First-principles data

amorphous W51B39N10 by r2SCAN (remark: a learned potential made the glass) => density 14.44 g/cm³, mean coordination 10.0, mean bond length 2.495 Å, formation energy 0.0223 eV/atom
amorphous Si oxynitride with 17% N by r2SCAN+rVV10 (remark: a learned potential made the glass) => density 2.413 g/cm³, Young's modulus 99.0 GPa, mean coordination of the cations 3.98, mean bond length 1.646 Å, formation energy -2.57 eV/atom
amorphous Si80B20 oxynitride with 60% N by r2SCAN+rVV10 (remark: a learned potential made the glass) => density 2.672 g/cm³, Young's modulus 163 GPa, mean coordination of the cations 3.80, mean bond length 1.660 Å, formation energy -1.67 eV/atom
amorphous iron-cobalt-boron alloy (82 at.% Fe, 5 at.% Co and 13 at.% B) by r2SCAN (remark: a learned potential made the glass) => density 7.511 g/cm³, mean coordination 12.4, mean bond length 2.513 Å, formation energy 0.0684 eV/atom